[vdW-DF3-opt2] La2PBr2 in R-3m: ρ = 5.04 g/cc, energy relative to the most stable decomposition products = -15 meV per atom, DOS at EF = 0.35 per eV per atom
[r²SCAN+rVV10] AsTe₃ in P2₁/m, NM calculation: ρ = 6.57 g/cc, crystal binding energy relative to isolated atoms = 2.55 eV atom⁻¹, DOS at EF = 0.271 per eV per atom
[DFT (LDA)] ReIr2B2 in I4/mmm: ρ = 17.93 g/cc, DOS at EF = 0.50 per eV per atom
[DFT-r2SCAN] Cs₂AuRhCl₆ (cesium gold rhodium chloride) in P-3m1: ρ = 4.35 g/cc, energy relative to the most stable decomposition products = 111 meV per atom, crystal binding energy relative to isolated atoms = 3.09 eV atom⁻¹
[DFT-r2SCAN] Na₁₀Li₁₈Si₇O₂₈ in P1: ρ = 2.51 g/cc, energy relative to the most stable decomposition products = 49 meV per atom, crystal binding energy relative to isolated atoms = 4.83 eV atom⁻¹
[DFT-r2SCAN] Ni₂Pd₂Bi₃Sb (nickel palladium bismuth antimonide) in P-6m2: ρ = 10.96 g/cc, energy relative to the most stable decomposition products = 36 meV per atom, crystal binding energy relative to isolated atoms = 3.55 eV atom⁻¹, DOS at EF = 0.51 per eV per atom
[DFT-r2SCAN] YBi2HO4 in P4/mmm: ρ = 7.51 g/cc, energy relative to the most stable decomposition products = 194 meV per atom, crystal binding energy relative to isolated atoms = 4.55 eV atom⁻¹
[r²SCAN+rVV10] RbTa₂AsS₂ in P6₃/mmc: ρ = 8.31 g/cc, crystal binding energy relative to isolated atoms = 5.53 eV atom⁻¹, DOS at EF = 0.13 per eV per atom
[r²SCAN+rVV10] BiGaO3 in R-3: ρ = 7.48 g/cc, energy relative to the most stable decomposition products = 75 meV per atom, crystal binding energy relative to isolated atoms = 4.51 eV atom⁻¹
[r²SCAN+rVV10] Tl₂HgSnS₄ (thallium mercury tin sulfide) in I-42m: ρ = 6.98 g/cc, energy relative to the most stable decomposition products = 15 meV per atom, crystal binding energy relative to isolated atoms = 3.09 eV atom⁻¹; vs experiment: density = 6.876 g/cm³ (tetragonal, calculated from X-ray cell)
[DFT-r2SCAN] Ca₃MgV₂O₉ (calcium magnesium vanadium oxide) in C2/c: ρ = 3.90 g/cc, energy relative to the most stable decomposition products = 57 meV per atom, crystal binding energy relative to isolated atoms = 5.86 eV atom⁻¹
[r²SCAN+rVV10] Tl₂AlTeI₃ in P2₁/c: ρ = 5.70 g/cc, energy relative to the most stable decomposition products = 66 meV per atom, crystal binding energy relative to isolated atoms = 2.82 eV atom⁻¹
[DFT-r2SCAN] ZrOsSi in P-62m: ρ = 10.76 g/cc, crystal binding energy relative to isolated atoms = 7.03 eV atom⁻¹, DOS at EF = 0.459 per eV per atom
[DFT-r2SCAN] PrOs4B4 in P42/n: ρ = 13.58 g/cc, energy relative to the most stable decomposition products = -34 meV per atom, DOS at EF = 0.70 per eV per atom
[DFT-r2SCAN] Ir4GaAl3 in I4/mmm: ρ = 14.13 g/cc, energy relative to the most stable decomposition products = 7 meV per atom, crystal binding energy relative to isolated atoms = 6.14 eV atom⁻¹, DOS at EF = 0.21 per eV per atom
[r²SCAN+rVV10] ScPd₃H (scandium palladium hydride) in Pm-3m: ρ = 9.43 g/cc, energy relative to the most stable decomposition products = -21 meV per atom, crystal binding energy relative to isolated atoms = 4.69 eV atom⁻¹, DOS at EF = 0.09 per eV per atom
[DFT-r2SCAN] Ca₃Y₂O₆ (calcium yttrium oxide) in C2: ρ = 3.99 g/cc, crystal binding energy relative to isolated atoms = 6.28 eV atom⁻¹
[DFT-r2SCAN] KCuZnS₂ (potassium copper zinc sulfide) in I-4m2: ρ = 3.86 g/cc, energy relative to the most stable decomposition products = 21 meV per atom, crystal binding energy relative to isolated atoms = 3.33 eV atom⁻¹; vs experiment: KCuZnS2 (tetragonal, I4/mmm): density = 3.78 g/cm³ (calculated from X-ray cell)
[DFT-r2SCAN] intermetallic Tb₂ThAl₆ in P-3m1: ρ = 6.34 g/cc, energy relative to the most stable decomposition products = 17 meV per atom, DOS at EF = 0.46 per eV per atom
[DFT-r2SCAN] NiInSb (nickel indium antimonide) in R-3m: ρ = 8.11 g/cc, crystal binding energy relative to isolated atoms = 3.36 eV atom⁻¹, DOS at EF = 0.441 per eV per atom
[DFT-r2SCAN] CaMgSi (calcium magnesium silicide) in P-62m: ρ = 2.26 g/cc, crystal binding energy relative to isolated atoms = 3.31 eV atom⁻¹
[r²SCAN+rVV10] GaAlAsI in Cmcm: ρ = 4.40 g/cc, energy relative to the most stable decomposition products = 122 meV per atom, crystal binding energy relative to isolated atoms = 3.22 eV atom⁻¹, DOS at EF = 0.13 per eV per atom
[r²SCAN+rVV10] CuAsSe₂ in Pnma: ρ = 5.66 g/cc, energy relative to the most stable decomposition products = 23 meV per atom, crystal binding energy relative to isolated atoms = 3.29 eV atom⁻¹
[DFT-r2SCAN] Mg₅OsP₂H₆ in R-3m: ρ = 3.64 g/cc, crystal binding energy relative to isolated atoms = 3.17 eV atom⁻¹